Calculations on yttrium barium niobium oxide (YBa2NbO6) (P4/mmm, tetragonal) with PBE yield an E_form of -3.0 eV/atom.